With G0W0 from HSE06 with spin-orbit coupling, we obtain for MgAgGa₃Sb₄ [P-43m] (start: HSE06) a margin of the class by G0W0 of 0.65 eV, an inversion energy by G0W0 (negative if inverted) of -0.65 eV and a lasting inversion energy by G0W0 of -0.65 eV. Calculations on ScMg₃Pd₄BiTe₃ [P-43m] (start: HSE06) with G0W0 from HSE06 with spin-orbit coupling yield a margin of the class by G0W0 of 0.84 eV, an inversion energy by G0W0 (negative if inverted) of -1.29 eV and a lasting inversion energy by G0W0 of -0.84 eV. Calculations on SbAs (antimony arsenide) [C2/m] (start: HSE06) with G0W0 from HSE06 with spin-orbit coupling yield a margin of the class by G0W0 of 0.08 eV, an inversion energy by G0W0 (negative if inverted) of 0.08 eV and a lasting inversion energy by G0W0 of 0.08 eV. With G0W0 from HSE06 with spin-orbit coupling, we obtain for ordered Ba₀.₂₅Sr₀.₇₅AgBi [C2/m] (start: HSE06) a margin of the class by G0W0 of 0.55 eV, an inversion energy by G0W0 (negative if inverted) of -0.66 eV and a lasting inversion energy by G0W0 of -0.55 eV.